{"formula": "delta-WN", "sg": "P-6m2", "xc": "PBEsol", "formation energy [eV per atom]": -0.29, "observed": "formation enthalpy -24.5 kJ/mol, or -0.127 eV/atom (δ, WC-type, 298 K)"}
{"formula": "Mn2CoSi3 (manganese cobalt silicide)", "sg": "Cmmm", "xc": "OFR2", "density of states within about 0.4 eV of the Fermi level [states/eV per atom]": 0.458, "largest spin moment on one atom [μB]": 1.952}
{"formula": "C4MnNSe5", "sg": "C2/c", "xc": "rVV10", "density [g/cm³]": 3.171, "mean distance to the nearest neighbour [Å]": 1.703, "lattice constant a [Å]": 12.59, "lattice constant b [Å]": 7.029, "lattice constant c [Å]": 12.16, "β of the conventional cell [°]": 94.62}
{"formula": "Co-In compound CoIn2", "sg": "Fddd", "case": "7.5 GPa", "xc": "r²SCAN", "longest distance from Co to its first shell of neighbours [Å]": 2.693, "change in volume [%]": -6.292}
{"formula": "ordered SnS0.5Te0.5", "sg": "P4/mmm", "xc": "PBEsol", "density [g/cm³]": 5.947, "mean distance to the nearest neighbour [Å]": 3.025, "lattice constant a [Å]": 4.278, "lattice constant c [Å]": 6.059, "mean distance from the Sn site to its 6 nearest neighbours [Å]": 3.026}
{"formula": "Ca2Si3O8", "sg": "C2/m", "xc": "B3PW91", "calculated smallest direct gap [eV]": 6.951, "median energy of the optical transitions [eV]": 14.94}
{"formula": "Cd5Hg2Te7 (cadmium mercury telluride)", "sg": "R3m", "case": "-1.5% (0001) biaxial strain", "xc": "PET-MAD-S 1.6 (machine-learned potential)", "energy relative to the unstrained cell [meV/atom]": 2.969, "mean in-plane stress, positive in tension [GPa]": -0.966}
{"formula": "P4N6O", "sg": "Pnnm", "xc": "HSE06", "volume [Å³ per atom]": 13.0}
{"formula": "COSe", "sg": "R3m", "xc": "GW (G0W0@HSE06)", "calculated smallest direct gap [eV]": 8.084}
{"formula": "TiWCSi", "sg": "R3m", "case": "+2.4% (0001) biaxial strain", "xc": "r²SCAN", "lattice constant a [Å]": 3.148, "lattice constant c [Å]": 18.65, "density [g/cm³]": 8.459, "mean distance to the nearest neighbour [Å]": 2.254, "shortest distance from Ti to its first shell of neighbours [Å]": 2.124, "longest distance from Ti to its first shell of neighbours [Å]": 2.124}
{"formula": "ordered IrSbSe0.25S0.75", "sg": "R3", "xc": "LDA", "remark": "doubtful: it includes the strain energy of another functional's geometry", "formation energy [eV per atom]": -0.56}
{"formula": "Ag-Au-Sn compound Ag7Au2Sn3", "sg": "P3m1", "xc": "PET-OMat-S (machine-learned potential)", "formation energy [eV per atom]": 0.04}
{"formula": "In4Ga2Te3Se3", "sg": "P3m1", "case": "at 2 GPa", "xc": "MN12-SX", "calculated band gap [eV]": 0.77}
{"formula": "HfPtTe4 (hafnium platinum telluride)", "sg": "P2/m", "xc": "vdW-DF2", "formation energy [eV per atom]": -0.49}
{"formula": "Ti5Ag3Ga2", "sg": "P3m1", "xc": "r²SCAN", "volume [Å³ per atom]": 16.9}
{"formula": "Ru3As (ruthenium arsenide)", "sg": "Pm-3n", "xc": "PBEsol+SOC", "density of states within about 0.2 eV of the Fermi level [states/eV per atom]": 1.656}